First-principles data

Compound; System; Theory; Remark; ν_anh (Morse estimate) [cm^-1]
OH-terminated α-cristobalite SiO2(101) with 4.9 single Si-OH groups per nm²; band of the O-H stretch of weakly hydrogen-bonded OH bonded to Si (one mode per cell) at the reacting site before the step O-HfCl3* + H → O-HfCl2* + HCl (earlier: HfCl4 binds at O-H and loses Cl as HCl), cell covering 1.6 square nanometres; r²SCAN+rVV10; "such values missed their lab check in r2SCAN+rVV10; rough for a hydrogen-bonded group"; 3585
(0001) surface of β-Si3N4 bearing 6.0 NH2 and 6.0 NH per square nanometer; band of the symmetric N-H stretch of weakly hydrogen-bonded NH2 bonded to Hf and Si (one mode per cell) at the reacting site before the step N-Hf(NH2)(NMe2)2* + NH3 → N-Hf(NH2)2(NMe2)* + HNMe2 (earlier: Hf(NMe2)4 binds at N-H and loses NMe2 as HNMe2, then NH3 replaces the grafted group's NMe2 with NH2, releasing HNMe2), cell covering 1.5 square nanometres; r²SCAN+rVV10; "such values missed their lab check in r2SCAN+rVV10; rough for a hydrogen-bonded group"; 3297